crystal; space group; functional; remark; semilocal electron affinity [eV]; semilocal ionisation energy [eV]
BiNb₃O₉(101̄); P2₁/m, #11; DFT (r2SCAN); "about 0.7 eV more on a face of like energy; the crystal distorts in a learned potential"; 3.91; 6.53